Calculated properties

| compound | space group | case | method | result |
|---|---|---|---|---|
| intermetallic Ti5Ru4Zn | P4/mmm, No. 123 | - | OFR2 | density of states within about 0.4 eV of the Fermi level 0.352 states/eV per atom |
| Heusler TiPd2Sn (110) surface | - | 6.8 Å thick film | r²SCAN+D3(BJ) | surface energy 1.74 J/m2 |
| MgCdSSe | Pm, No. 6 | - | r²SCAN+rVV10 | calculated widest gap near the Fermi level 1.994 eV; calculated gap between filled and empty levels 1.994 eV |
| intermetallic FePtNi2 | I-4m2, No. 119 | molybdenum on the iron site (Mo(Fe)), with 20% molybdenum | PBEsol | lattice constant a 3.640 Å; lattice constant c 7.287 Å; mean distance from the doped site to its 12 nearest neighbours 2.583 Å; change in volume per atom 1.254 % |